crystal; space group; case; measured; method; remark; result
Cd₅S₂Se₂Te; R3m; -; -; PET-OMat-S (machine-learned potential); -; lowest ω_opt(Γ) (< 0 if imaginary) 15.47 1/cm
YCuSe₂; Pnma; -; -; DFT (r2SCAN); -; "lowest ω_opt(Γ) (< 0 if imaginary) 33.12 1/cm; directionally averaged lattice thermal conductivity κ_L at 300 K 1.217 W/(m K); isotropic average of the lattice thermal conductivity tensor at 300 K in the absence of isotopic disorder 1.219 W/(m K)"
wolframite InTaO₄; P2/c; -1% biaxial strain in the (001) plane; -; PET-OMat-S (machine-learned potential); -; lowest ω_opt(Γ) (< 0 if imaginary) 103.4 1/cm
MgCdTe₂; P4̄m2; -1.5% biaxial strain in the (001) plane; -; DFT (r2SCAN); -; "lowest ω_opt(Γ) (< 0 if imaginary) 44.91 1/cm; directionally averaged lattice thermal conductivity κ_L at 300 K 6.143 W/(m K); lattice contribution to the thermal conductivity normal to the c axis at 300 K 6.261 W/(m K); lattice thermal conductivity parallel to c (300 K) 5.907 W/(m K); isotropic average of the lattice thermal conductivity tensor at 300 K in the absence of isotopic disorder 6.298 W/(m K)"
TlCdRhCl₆; P312; -1% biaxial strain in the (10-10) plane; -; PET-OMAD-S (machine-learned potential); -; lowest ω_opt(Γ) (< 0 if imaginary) 21.15 1/cm
rhombohedral Al₄C₃; R3̄m; +3.6% shear strain between [0001] and [11-20]; unstrained Al4C3 (hexagonal, R-3m): refractive index 2.7 (at 589 nm); DFT (PBEsol); -; "lowest ω_opt(Γ) (< 0 if imaginary) 162.8 1/cm; average high-frequency dielectric constant 8.127; zero-frequency electronic refractive index (directional average) 2.851"
Sn₄Se₃Te; R3̄m; -; -; PET-MAD-S 1.6 (machine-learned potential); -; lowest ω_opt(Γ) (< 0 if imaginary) -33.69 1/cm
Mn₃Ga; Fm3̄m; -; -; PET-OMat-S (machine-learned potential); -; lowest ω_opt(Γ) (< 0 if imaginary) 174.3 1/cm
Nb₂C; P3̄m1; -3.6% uniaxial strain along [0001]; -; DFT (r2SCAN); -; lowest ω_opt(Γ) (< 0 if imaginary) 154.9 1/cm
YPt₂Cu; P4/mmm; -; -; N12; -; lowest ω_opt(Γ) (< 0 if imaginary) 101.9 1/cm
NaCdPO₄; I4̄; -3% biaxial strain in the (100) plane; -; DFT (PBEsol); -; "lowest ω_opt(Γ) (< 0 if imaginary) 94.87 1/cm; average high-frequency dielectric constant 2.636; zero-frequency electronic refractive index (directional average) 1.624"
MgAg₂SnSe₄; I4̄2m; -; -; DFT (r2SCAN); -; lowest ω_opt(Γ) (< 0 if imaginary) 35.14 1/cm
ScGaSe2O6F2; Pm; on the lattice of LuScSe2O6F2; -; DFT (r2SCAN); -; "lowest ω_opt(Γ) (< 0 if imaginary) -97.68 1/cm; average high-frequency dielectric constant 3.289; zero-frequency electronic refractive index (directional average) 1.814"
CaZnSe₂; R3̄m; -; -; DFT (LDA); -; lowest ω_opt(Γ) (< 0 if imaginary) 84.57 1/cm
full-Heusler MnRh₂Ti; -; -; -; DFT (r2SCAN); -; lowest ω_opt(Γ) (< 0 if imaginary) 191.5 1/cm
SnSi7; Amm2; +0.75% uniaxial strain along [001]; -; DFT (PBEsol); -; "lowest ω_opt(Γ) (< 0 if imaginary) 55.43 1/cm; directionally averaged lattice thermal conductivity κ_L at 300 K 38.21 W/(m K); isotropic average of the lattice thermal conductivity tensor at 300 K in the absence of isotopic disorder 41.57 W/(m K)"
PNO₂F₆; Cmmm; at 2 GPa; -; HSE06+D3; -; lowest ω_opt(Γ) (< 0 if imaginary) 28.72 1/cm
SrCaBi₄O₈; Cm; +1.2% biaxial strain in the (100) plane; -; r2SCAN+D3(BJ); -; lowest ω_opt(Γ) (< 0 if imaginary) 33.15 1/cm
TiAgAl6; P4/mmm; -; -; DFT (PBEsol); -; lowest ω_opt(Γ) (< 0 if imaginary) 48.86 1/cm
Zr₄PtAg; P4/mmm; -; -; hybrid DFT (HSE06); -; lowest ω_opt(Γ) (< 0 if imaginary) 77.68 1/cm
In₄Al₂PSb₅; P3m1; -; -; DFT (PBEsol); -; lowest ω_opt(Γ) (< 0 if imaginary) 23.52 1/cm
LaCdSi; I4₁md; -; -; PET-OMAD-S (machine-learned potential); -; lowest ω_opt(Γ) (< 0 if imaginary) -45.53 1/cm
Y₃Ag₄InTe₈; C2/m; -; -; MACE-MPA-0 (machine-learned potential); doubtful; lowest ω_opt(Γ) (< 0 if imaginary) -35.67 1/cm
BAl₄Sb₅; Cm; -; -; PET-OMat-S+D3(BJ) (machine-learned potential); -; lowest ω_opt(Γ) (< 0 if imaginary) 53.00 1/cm
TiCu2Co2; I4/mmm; -; -; DFT (r2SCAN); -; lowest ω_opt(Γ) (< 0 if imaginary) 154.7 1/cm
VCuAl; P4/nmm; -; -; DFT (PBEsol); -; lowest ω_opt(Γ) (< 0 if imaginary) 139.7 1/cm
Li2CdSiSe2Te2; Fmm2; -; -; PET-MAD-S 1.6+D3(BJ) (machine-learned potential); -; lowest ω_opt(Γ) (< 0 if imaginary) 44.98 1/cm
Cd6ZrO8; Fm-3m; -; -; DFT (r2SCAN); -; "lowest ω_opt(Γ) (< 0 if imaginary) 55.76 1/cm; birefringence n_∥ − n_⊥ relative to the optic axis 0.000"
WPt₃Zn₂; P4/mmm; -; -; hybrid DFT (HSE06); -; lowest ω_opt(Γ) (< 0 if imaginary) 50.85 1/cm
Ge₃SnC₄; Pm; -; -; DFT (PBEsol); -; lowest ω_opt(Γ) (< 0 if imaginary) 64.39 1/cm
MgScInSi; Pmmm; -; -; HSE12s; -; lowest ω_opt(Γ) (< 0 if imaginary) 125.0 1/cm
Ba₃In₂O₅Se; P4/mmm; -; -; DFT (r2SCAN); -; lowest ω_opt(Γ) (< 0 if imaginary) 51.81 1/cm